With r2SCAN+rVV10, we obtain for In2BiO3F3 (P21212, no. 18) an energy relative to competing phases of 30 meV atom⁻¹. With r2SCAN+rVV10, we obtain for ordered In0.5Al1.5Te3 (P32, no. 145) an energy relative to competing phases of 0 meV atom⁻¹. With DFT-r2SCAN, we obtain for SnPb3Al2Zr8MgN4 (Pm, no. 6) an energy relative to competing phases of 96 meV atom⁻¹ and a DOS(E_F) of 0.32 per eV per atom. Calculations on Sn7Nb12O44 (P-1) with DFT-r2SCAN yield an energy relative to competing phases of 26 meV atom⁻¹.